With LDA, we obtain for a (11-20) slab of HfTiC2 (R-3m) (d_slab = 4.7 Å) a work function of 4.1 eV.
Calculations on a (010) slab of Pd2SiGe (Pmc21) (d_slab = 6.2 Å) with PBEsol yield a work function of 4.4 eV.
With r2SCAN, we obtain for a (0001) slab of Mn3Ir (P63/mmc) (d_slab = 8.1 Å) (remark: doubtful) a work function of 5.0 eV.
Calculations on a (100) slab of HfTiSi2 (Pmn21) (d_slab = 3.7 Å) with vdW-DF-cx yield a work function of 4.0 eV.
Calculations on a (001) slab of Mn2Fe3 (Fmmm) (d_slab = 9.9 Å) with PBEsol yield a work function of 5.0 eV.
Calculations on the (010) surface of CSi7 (Cm) (7.3 Å film) with WC yield a work function of 4.9 eV.
With LDA, we obtain for a (001) slab of LaTiGe2 (Cmcm) (d_slab = 10.4 Å) a work function of 3.6 eV.
Calculations on a (10-10) slab of TiMoN2 (P-3m1) (d_slab = 12.3 Å) with PBE yield a work function of 3.8 eV.
With PBEsol, we obtain for a (001) slab of SrNiO2 (Cmcm) (d_slab = 5.6 Å) a work function of 3.4 eV.
Calculations on the (0001) surface of LiAg3 (P63/mmc) (11.7 Å film) with r2SCAN yield a work function of 4.0 eV.
Calculations on a (11-20) slab of LaY (R3m) (d_slab = 3.7 Å) with PBE yield a work function of 2.7 eV.
Calculations on the (001) surface of InBi (P4/nmm) (10.0 Å film) with PBE yield a work function of 4.4 eV.
Experiment gives the (111) surface of Fe (Im-3m) a work function of 4.81 eV (bcc, single crystal, (111) face, photoemission). With AM05, we obtain for a (111) slab of bcc Fe (d_slab = 10.5 Å) a work function of 3.6 eV.
Calculations on a (001) slab of FeAs4 (C2/c) (d_slab = 8.9 Å) with PBE (remark: doubtful) yield a work function of 4.8 eV.
Experimentally, NiSi (Pnma) has a work function of 4.7 eV. With PBE, we obtain for a (110) slab of epsilon-FeSi-type NiSi (d_slab = 9.5 Å) a work function of 4.7 eV.
Calculations on a (010) slab of HfMoP2 (Imm2) (d_slab = 6.8 Å) with PBEsol yield a work function of 4.7 eV.